AgBr2I2In (P1, no. 1)
functional: r²SCAN
total (electronic + ionic) dielectric constant: 5.8

BiFO2Pb (P21/m, no. 11), uniaxially strained by +0.75% along [001]
functional: r²SCAN
total (electronic + ionic) dielectric constant: 27.2

Ag3NaS4Sr2 (Cm, no. 8)
functional: r²SCAN
total (electronic + ionic) dielectric constant: 12.5

B3P2Sb (Imm2, no. 44)
functional: r²SCAN
remark: doubtful
total (electronic + ionic) dielectric constant: 10.1

CdScAsS (R3m)
functional: PBEsol
remark: doubtful: it relaxed to a cell whose proportions differ from the given one's by over 8%
total (electronic + ionic) dielectric constant: 12.3

β-beryllium oxide, ε_biax = +4.5% in the (110) plane, all other strains zero
functional: r2SCAN+D3(BJ)
total (electronic + ionic) dielectric constant: 7.8
observed: unstrained BeO (wurtzite, P63mc): static permittivity 6.5 (293 K, at 1 MHz)

CaCu2Te2 (P-3m1, no. 164)
functional: PBEsol
remark: doubtful
total (electronic + ionic) dielectric constant: 15.8

LiNbO3-type zinc metatitanate, uniaxially strained by +0.8% along [1-100]
functional: r²SCAN
total (electronic + ionic) dielectric constant: 34.2
observed: unstrained ZnTiO3 (R-3): static permittivity 19 (ceramic, at 10 GHz)

O6PbSn2Sr (R3, no. 146), uniaxially strained by +1.6% along [0001]
functional: PBEsol
total (electronic + ionic) dielectric constant: 14.6

BaSrZnMoO6 (F-43m)
functional: PBEsol
remark: doubtful: two programs disagree under PBEsol
total (electronic + ionic) dielectric constant: 50.5

O6SrTeZr (P312, no. 149)
functional: r²SCAN
total (electronic + ionic) dielectric constant: 11.2

CsHF (C2/m), at 1.5 GPa
functional: SOGGA
total (electronic + ionic) dielectric constant: 6.2

AlFrS2 (C2/c, no. 15)
functional: PBEsol
total (electronic + ionic) dielectric constant: 7.9

Ba2BrH3 (P-3m1, no. 164)
functional: PBEsol
total (electronic + ionic) dielectric constant: 10.8

In2LaO6Y (Pmn21, no. 31)
functional: r²SCAN
total (electronic + ionic) dielectric constant: 21.5

ordered Al0.5In0.5O (I4mm, no. 107)
functional: r²SCAN
total (electronic + ionic) dielectric constant: 9.3